With PBEsol, we obtain for ZrRu2Sb in No. 123 a lowest zone-centre optic mode frequency (negative when imaginary) of 115.8 cm⁻¹, a phonon contribution to the basal-plane electrical resistivity at room temperature of 81.65 uOhm cm, a phonon-limited electrical resistivity ρc at room temperature of 28.17 uOhm cm, an electron-phonon coupling constant λ of 0.468 and an electron mean free path λ (300 K) of 4.234 nm. With r²SCAN, we obtain for In5GaP5As in No. 156 (-2% isotropic strain within the (11-20) plane) a lowest zone-centre optic mode frequency (negative when imaginary) of 32.57 cm⁻¹.